First-principles data

HSE06-D3(BJ)//r2SCAN+rVV10 predicts that the reaction [C2H3O2]* + HfCp2Me2 → Me* + [C2H3O2]Hf(C5H5)2Me* (HfCp2Me2 = bis(cyclopentadienyl)dimethylhafnium) at a full inhibitor layer of acetic acid (bound by AcOH + OH* → C2H3O2* + H2O; 6.7 per nm²) on OH-terminated amorphous HfO2 (6.7 OH nm⁻²) (1.19 nm² cell) (remark: not checked against measurements; from a constrained structure, not a true saddle; one patch of a glass that a learned potential made) has a transition-state energy referenced to the reactants at infinite separation of 1.04 eV and an activation energy E_a referenced to the adsorbed state of 1.87 eV.
r2SCAN+rVV10 gives the etch step (*N)2(*NH)Si(CH3) + HF(g) + H2O(g) → (*N)2(*NH)SiF + CH4(g) + H2O(g) (HF replacing CH3, with H2O as the proton's relay) on (0001) surface of β-Si3N4 terminated by NH2 (6.0 nm⁻²) and NH (6.0 nm⁻²) (1.50 nm² cell) a Si–F distance of the newly created bond at the product geometry of 1.62 angstrom.
HSE06 on r2SCAN geometries gives Cu_i in CDO (SiCOH), CH3/Si = 2/3 (charge 0, mean over cells' lowest sites) (remark: not checked against measurements; the glass is a bond-switching model) a solution energy (atomic Cu reference) of 0.22 eV.
r2SCAN+rVV10 gives a C atom (in C4H10OSi; bonded to 3 H and C) of the adsorbed product of the step O-H* + O-Si(nPr)(OMe)2* → (O)2Si(nPr)(OMe)* + MeOH (earlier: Si(nPr)(OMe)3 binds at O-H and loses OMe as MeOH) on amorphous SiO2 with a surface OH density of 4.1 nm⁻² (coverage 0.69 per nm²) (remark: one small patch, and a learned potential made the glass; the surface is metastable, as it has a lower form; the product may have lower forms) a C–H bond length of 1.09 angstrom, a C–C bond length of 1.52 angstrom and a vertical offset Δz from the highest non-H atom of the pre-adsorption surface of 4.3 angstrom.
LAK ΔSCF on r2SCAN geometries predicts that a Zn atom (neighbours O at 1.94, 2.01, 2.06, 2.10 and 2.22 Å; nearest metal Zn at 2.79 Å; 2.58 Å from the defect) at interstitial H (charge +1; as a hydroxyl; nearest metals Ga at 2.5 Å, Zn at 2.6 Å, Ga at 2.8 Å, Ga at 3.4 Å and Zn at 3.5 Å) in amorphous Ga-Zn oxide (Ga:Zn = 5:1) (remark: not checked against measurements; a learned potential made the glass; includes a lasting rearrangement of the glass; without the cell's charged background, about 0.2 eV higher per unit of positive charge) has a Zn 2p XPS binding energy shift vs. the mean over Zn atoms in the defect-free film of -0.18 eV.
r²SCAN gives an O atom (bonded to 1 In and 2 Ga; to 2 In and 1 Ga without the defect; 1.63 Å from the defect) at interstitial H (charge -1; as a hydroxyl; nearest metals Ga at 2.2 Å, In at 2.5 Å, Zn at 2.6 Å, Ga at 2.7 Å and Ga at 2.8 Å) in a-InGaZnO4 obtained at a quenching rate of 3 K ps⁻¹ (remark: not checked against measurements; a learned potential made the glass; it may ionize in a larger cell; metals trap two of the electrons, and in HSE06 such forms are almost never as stable as charge +1; includes a lasting rearrangement of the glass; without the cell's charged background, about 0.2 eV higher per unit of positive charge; with the core hole its sign may differ) an initial-state O 1s core-level binding energy shift relative to the O average in the defect-free film of -0.33 eV and an initial-state O 1s core-level binding energy shift relative to the same atom in the defect-free structure of 0.15 eV.
rev-vdW-DF2 predicts that an adlayer of Cp on Si-terminated NiSi2(111) (1.54 nm² cell) (remark: at best metastable in rev-vdW-DF2; a forced packing, past saturation) has a work function for an areal density of 6.5 adsorbates per nm² of 3.48 eV and a layer-averaged Bader charge of the adsorbates at a surface density of 6.5 nm⁻² of -0.63 e.
GGA-PBEsol gives wurtzite AlN with 25% Sr and 25% Ti on the cation sublattice (stress-free, one quasi-random Al24Sr12Ti12N48 cell) (remark: the same calculation in r2SCAN+rVV10 missed its lab check) a k_t^2 of 10.2 %.
optB88-vdW on rev-vdW-DF2 geometries predicts that an ordered monolayer of the carboxylic acid C11H5F17O2 (R-COOH → RCOO* + ½ H2, R = 1H,1H,2H,2H-perfluorodecyl) on bare W(110) (2.36 molecules per nm², 1 per cell) (remark: not checked against measurements) has a ΔE_rxn per molecule (vs uncoated surface + gas, negative if favourable) of -3.31 eV.
HSE06 on r2SCAN+rVV10 geometries gives Mg dopant on the Ti sublattice at the (100)-plane 180° domain wall in tetragonal PbTiO3 (with a and b clamped to SrTiO3, charge -2, defect at (0.5, 0.5, 0.5) of the non-polar parent's cell, one defect per 65 Å² of wall) (remark: not checked against measurements; uncorrected for its images' field, which can attract the wall) a binding energy between defect and domain wall, E_b > 0 for attraction of 0.209 eV and an absolute energy difference between the two domains of 0.001 eV.
ωB97M-V//ωB97X-D3(BJ) predicts that the gas-phase dissociative electron attachment e⁻ + Si(OMe)2 → Si(OMe) + OCH3⁻ (remark: not checked against measurements) has a thermochemical reaction threshold ΔE(0 K) of 3.34 eV.
optB88-vdW//rev-vdW-DF2 gives the reaction SiF4* → SiF3* + F* on Si-terminated tetragonal MoSi2(112) precovered with 14.5 F per nm² (1.24 nm² cell) (remark: the same calculation in rev-vdW-DF2 missed its lab check on clean surfaces' barriers; the layer has a lower arrangement that the search missed; the surface itself rearranges; counts from the reactant's rearranged layer; the top may be too high, as its layer is in a higher form than the reactant's; may include a further rebuilding of the surface; only an estimate, as no saddle converged) an E_TS relative to the gas-phase reactant of 2.88 eV and a ΔE_a,app (covered − clean), with gas-phase reference states of 2.37 eV.
GGA-PBEsol gives interstitial H at the (10 -6 -4 1)/(8 -6 -2 -9) asymmetric grain boundary (70°) of hcp Ru (site ranked 1 of 112 from the most stable by a learned potential, 0.99 solute atoms per nm²) (remark: not checked against measurements) a segregation energy E_seg, referenced to the lowest-energy site in bulk Ru (negative means segregation is favorable) of -0.40 eV.
r2SCAN+rVV10 predicts that the etch step (*Ge)(*Si)(*SiH)SiH + H(g) → (*Ge)(*Si)SiH2 + *SiH• (H• breaking the Si-Si dimer bond; Ge in place of one of the site's Si neighbours) on Si(100)-(2×1) passivated with one H per dimer atom (two per dimer) (1.18 nm² cell) (remark: this method missed its lab check on barriers; no saddle was found; semilocal DFT tends to lower or remove radicals' barriers) has a reaction barrier with respect to the path's starting point of 0.00 eV.
HISS gives a Ge vacancy near the interface of SiO2 on Si0.75Ge0.25(001) strained to Si (0.5 Å into the Si0.75Ge0.25 from interface 1, at a site bonded to 1 Ge + 3 Si, Fermi level at the VBM of Si0.75Ge0.25, against Ge) (remark: one site in one model; not checked against measurements) a defect formation energy E_f for q = -1 of 2.55 eV.
LAK + Boltzmann transport with a constant mean free path gives LaCo2B2 (I4/mmm) (r2SCAN structure) (remark: the same calculation in r2SCAN missed its lab check) a 1/(e·abs(mean R_H)) at 295 K of 2.86 ×10²² cm⁻³ and a Hall mobility per nm of mean free path at 295 K of 1.45 cm2/V·s.
RPBE//rev-vdW-DF2 predicts that Al(C2H5)F* → AlF* + C2H5* on Al/Ni-terminated NiAl(110) (remark: this method puts whole depositions too far uphill) has a ΔE of reaction with adsorbates at infinite separation of 0.75 eV.
LDA gives wurtzite Al0.67Sc0.33N alloyed with Y at 8.33% of the cation sites ((0001) film at +3% biaxial strain, one quasi-random Al28Sc16Y4N48 cell, single domain) (remark: the same calculation in r2SCAN+rVV10 missed its lab check; functionals disagree widely) an effective piezoelectric coefficient d33,f of a clamped film along the film normal of 42.48 pm/V.
r2SCAN+rVV10 gives a single Au adatom on Cu(111) a shortest adatom–Cu bond length at the saddle point of the hop with the lowest activation energy of 2.45 angstrom, an elevation above the unadsorbed surface's outermost atom at the activated state of the easiest hop of 1.98 angstrom, a Bader charge in the transition state (TS) of the easiest hop of -0.32 e and a magnitude of the adatom's Hirshfeld magnetic moment (spin only) at the easiest hop's transition state of 0.00 μ_B.
HISS + transition-state theory with a kT/h prefactor gives a regular Ge-Ge bond near the nitrided GeO2/Ge(001) interface (1.1 Å into the Ge from interface 2, total charge 0, reaction: among the atoms of Ge-Ge + HF, a step that breaks Ge-Ge and F-H and forms Ge-H, Ge-H and Ge-F) (remark: one path at one site in one model; a more direct path may be much lower; not checked against measurements) a log10 of the ZPE-corrected forward rate constant in s⁻¹ at 125 °C of -11.3, a log10 of the ZPE-corrected forward rate constant in s⁻¹ at 400 °C of -1.2, a base-10 logarithm of the reverse rate constant (s⁻¹) including zero-point energy at 125 °C of -2.4 and a base-10 logarithm of the reverse rate constant (s⁻¹) including zero-point energy at 400 °C of 4.1.
r2SCAN+rVV10 gives Y-substituted m-phase ZrO2 (P21/c) with an Y cation fraction of 6.25% and a compensating O-vacancy fraction of 1.56% (clamped to the polar phase's (111) plane at +3% biaxial strain, in its own lowest orientation, one quasi-random Zr30Y2O63 cell) a Z*(Y), mean of 3.95 e, a Z*(Zr), mean of 5.28 e and a Z*(O), mean of -2.64 e.
r²SCAN gives C_O in β-Ga2O3 (charge -2, on the O site with 4 Ga at 1.87 to 2.07 Å) a mean Bader charge on 2 O atoms at 3.1 Å from the defect centre of -1.31 e and a mean Bader charge on 2 O atoms at 3.2 Å from the defect centre of -1.31 e.
HSE06 on r2SCAN+rVV10 geometries gives monoclinic (P21/c) ZrO2 with Y on 6.25% of the cation sites and Nb on 6.25% of the cation sites (clamped to the polar phase's (001) plane at -2% biaxial strain, in its own lowest orientation, one quasi-random Zr28Y2Nb2O64 cell) (remark: not checked against measurements) a calculated E_g (counting any defect levels) of 4.7 eV.
ωB97M-V//r2SCAN+rVV10 predicts that the etch step *Zr + *OH + HCl(g) → *Zr-Cl + H2O(g) (HCl turning OH into H2O; once the site has reacted with 1 HCl) on bare monoclinic ZrO2(-111) (1.33 nm² cell) (remark: not checked against measurements) has a reactant adsorption energy before reaction (negative means binding) of -0.45 eV and an energy of reaction from the isolated reactants to the adsorbed products, without desorption of -0.87 eV.
HSE06 on r2SCAN geometries predicts that sp²-bonded amorphous BN with a single Zn interstitial (charge +2, Fermi level at mid-gap, mean over cells' lowest sites) (remark: not checked against measurements; the glass is a bond-switching model; the glass settled further in some cells) has a solution energy (atomic Zn reference) of -0.06 eV.
ωB97M-V/C-PCM//B3LYP-D4 gives the silicon nitride wet-etch step in which water, aided by H3PO4, cleaves the Si-N bond of the model cluster Si(NH2)2F-NH2 in aqueous solution (3 further explicit waters, etchant at 1 mol/L, an alternative to the lowest path found, associative path) (remark: this method missed its lab check; ωB97M-V's Si-N barriers are far below those from measured etch rates) a ΔG‡ at 25 °C (maximum rise in G from the reactants or any prior minimum) of 118.2 kJ/mol.
rev-vdW-DF2 gives isolated selenium adatom on an unsupported 2H-WSe2 monolayer (remark: not checked against measurements) a neutral defect formation energy relative to bulk Se of 1.43 eV, a formation energy at q = 0 under tungsten-rich conditions of 2.17 eV and a formation energy at q = 0 under selenium-rich conditions of 1.43 eV.
rev-vdW-DF2//r2SCAN+rVV10 predicts that the etch step NF3(g) → F (on 1 Ge) + NF2 (on 1 Ge) (NF3 breaking its N-F bond) on bare Ge(100) with tilted surface dimers in a p(2×2) arrangement (1.28 nm² cell) (remark: not checked against measurements) has a reactant adsorption energy before reaction (negative means binding) of -0.18 eV and an energy of reaction, separated reactants to product of -2.93 eV.
r2SCAN-D4//ωB97X-D3(BJ) predicts that the gas-phase dissociative electron attachment e⁻ + PtMe3 → PtMe2⁻ + CH3 (remark: not checked against measurements) has a thermochemical reaction threshold ΔE(0 K) of 0.43 eV.
PBE0-D3(BJ)//ωB97X-D3(BJ) gives the gas-phase ion-pair formation e⁻ + PH(OMe) → P(OMe)⁺ + H⁻ + e⁻ (remark: not checked against measurements) a thermochemical reaction threshold ΔE(0 K) of 10.48 eV.
HSE06 on r2SCAN+rVV10 geometries predicts that wurtzite AlN with Nd on 25% of the cation sites (stress-free, one quasi-random Al36Nd12N48 cell, uniform polarization reversal through the layered hexagonal structure) (remark: 4f levels left out) has a calculated E_g (at the transition state) of 2.4 eV.
HSE06 gives N_i in C (Fd-3m) (in its lowest form at each charge) an ε(-/0) − E_v of 4.02 eV, a pressure coefficient of the energy separation from the VBM up to the (0/-1) level of 1 meV/GPa and a d(E_C − E_T)/dp, 0/-1 level of 4 meV/GPa.